DFT results

compound & symmetry & functional & remark & result \\
\hline
PbBi2Te4 on antimonene & - & r²SCAN+rVV10 with HSE06 band edges & unreliable, as it has next to no gap; this method failed a lab check: barrier for holes & Ev(antimonene) - Ev(PbBi₂Te₄) 0.616 eV \\
Fm-3m Pt(111) on Imma MgB7(011) & - & r²SCAN+rVV10 with HSE06 band edges & this method failed a lab check: a barrier's change between two metals on one substrate & electron barrier height 1.32 eV; hole barrier height 0.830 eV \\
P6/mmm LaCu₂(101̄1)/R3̄m SmSI(0001) & - & r²SCAN+rVV10 with HSE06 band edges & this method failed a lab check: a barrier's change between two metals on one substrate; 4f levels left out & electron barrier height 0.332 eV; hole barrier height 2.84 eV \\
P6₃/mmc LiNbO₂(0001) covered by I4₁/amd BaCu₂O₂(100) & - & r²SCAN+rVV10 & - & ideal work of separation (W_sep) 1.35 J/m^2; shortest film–substrate distance 1.76 angstrom; interface dipole barrier 1.01 eV \\
Sc₇SiS₅ & #63 & r²SCAN & - & first-stage gravimetric Mg uptake capacity 3.1 % \\
P63/mmc Mg(0001) on Pm-3m TiRe(110), fit 2 & - & r²SCAN+rVV10 & - & ideal work of separation (W_sep) 2.76 J/m^2; shortest film–substrate distance 2.76 angstrom; contact potential difference -0.929 eV \\
I4/mmm Ba2HfS4(001) on P63/mmc MoSe2(0001) & - & r²SCAN+rVV10 & - & ideal work of separation (W_sep) 0.362 J/m^2; shortest film–substrate distance 3.41 angstrom; interface dipole barrier -0.399 eV \\
Pd(111) on SrO-ended SrTiO3(001) (cubic perovskite structure) & - & r²SCAN+rVV10 & this method failed a lab check: a work of adhesion's change between two substrates & separation work 1.03 J/m^2; interfacial work of adhesion (bounded above by 2γ of the metal) 1.03 J/m^2; Young–Dupré contact angle 117 degrees \\
I4/mmm TiAl3(001) on I4/m CsAgO(110) & - & r²SCAN+rVV10 & this method failed a lab check: work of separation & ideal work of separation (W_sep) 2.47 J/m^2 \\
R3̄m RbTmO₂(101̄1) covered by Fm3̄m YSe(100), coincidence cell 2 & - & r²SCAN+rVV10 & - & shortest film–substrate distance 2.10 angstrom; interface dipole barrier 3.33 eV \\
F4̄3m GaSb(110) covered by P4₂/ncm AuBr(001) & - & r²SCAN+rVV10 & - & ideal work of separation (W_sep) 0.206 J/m^2; shortest film–substrate distance 3.65 angstrom; interface dipole barrier -0.149 eV \\
P213 CoSi(111) on Fm-3m UN2(111) & - & r²SCAN+rVV10 & this method failed a lab check: work of separation & ideal work of separation (W_sep) 3.14 J/m^2 \\